Calculated properties

When Cs4CrTe4 (110) [I-42m] (film thickness 15.9 Å) is calculated with r²SCAN, the total magnetic moment per atom is 0.22 μB/atom.
We ran r²SCAN on a neutral missing Ag atom (9-fold site) in Ca3Ag4Al7 [P-1] (cell size N_atoms = 28) and found that its mean density of states in a window of roughly ±0.4 eV centred on EF is 0.348 states/eV per atom.
We ran BEEF-vdW on a film, in (100) orientation, of WAgCu (~11 Å thick, outermost Ag replaced by Ni) and found that its mean density of states in a window of roughly ±0.2 eV centred on EF is 0.655 states/eV per atom.
We ran r2SCAN+rVV10 on Hf4S (001) [P2/c] (film thickness 11.4 Å) and found that its mean density of states in a window of roughly ±0.2 eV centred on EF is 0.983 states/eV per atom.